DFT-r2SCAN gives TiRh2Au in P4/mmm a spontaneous magnetization of 0.091 T and a Fermi-level spin polarization of -20 %. r2SCAN+rVV10 gives Tl2NpCl6 in P21/c a spontaneous magnetization of 0.13 T. r2SCAN+U predicts that LiLa2Fe2Po2O12 in P3 has a spontaneous magnetization of 0.40 T. DFT-r2SCAN predicts that Cu₂H₃F₆ in C2/c has a spontaneous magnetization of 0.091 T. DFT-r2SCAN predicts that Ga₂Co₃Ge₂ in Immm has a spontaneous magnetization of 0.19 T and a Fermi-level spin polarization of -4 %. DFT-r2SCAN predicts that Fe₂Gd₂I in P6₃/mmc has a spontaneous magnetization of 1.08 T and a Fermi-level spin polarization of 49 %. DFT-r2SCAN predicts that Fe₇Mn₂ in P3̄m1 has a spontaneous magnetization of 2.71 T and a Fermi-level spin polarization of -64 %. r2SCAN+U gives CuMn2Ti3(PO4)6 in P1 a spontaneous magnetization of 0.24 T. DFT-r2SCAN predicts that NaPdTeO6 in P-31c has a spontaneous magnetization of 0.10 T and a Fermi-level spin polarization of -100 %. DFT-r2SCAN predicts that Hf2CrRh in P4/mmm has a spontaneous magnetization of 0.18 T and a Fermi-level spin polarization of -49 %. DFT-r2SCAN gives InSr₂N₂ in Cmce a spontaneous magnetization of 0.037 T and a Fermi-level spin polarization of -33 %. DFT-r2SCAN gives Ca2Ni12Cu5 in R-3m a spontaneous magnetization of 0.28 T and a Fermi-level spin polarization of -72 %. r2SCAN+U predicts that Pu₃FeBa₄O₁₂ in P1̄ has a spontaneous magnetization of 0.51 T. DFT-r2SCAN predicts that Nb₆ScTl₂Cl₁₈ in R3̄ has a spontaneous magnetization of 0.018 T. DFT-r2SCAN gives ScMnCu4 in F-43m a spontaneous magnetization of 0.63 T and a Fermi-level spin polarization of -40 %. DFT-r2SCAN gives YbPuP₂O₈ in C2 a spontaneous magnetization of 0.31 T and a Fermi-level spin polarization of 100 %. r2SCAN+rVV10 gives Ba8GeN2 in C2/m a spontaneous magnetization of 0.007 T and a Fermi-level spin polarization of -50 %. r2SCAN+rVV10 predicts that V₂CrAg₂Te₆ in C2/m has a spontaneous magnetization of 0.27 T and a Fermi-level spin polarization of 57 %. DFT-r2SCAN predicts that MnRh₂Si in P4/mmm has a spontaneous magnetization of 1.08 T and a Fermi-level spin polarization of 50 %. DFT-r2SCAN gives Pt₄PdMnAs in P4/mmm a spontaneous magnetization of 0.49 T and a Fermi-level spin polarization of 31 %. r2SCAN+rVV10 gives ZrKCs₂Cl₆ in Fm3̄m a spontaneous magnetization of 0.036 T. DFT-r2SCAN predicts that RbGd(SO₄)₂·H₂O in P2₁/c has a spontaneous magnetization of 0.42 T. DFT-r2SCAN predicts that Al₃PdZr₃Ge₂ in P6̄2m has a spontaneous magnetization of 0.050 T and a Fermi-level spin polarization of 44 %. r2SCAN+U+rVV10 gives Ge₃VCl₉ in Cc a spontaneous magnetization of 0.068 T.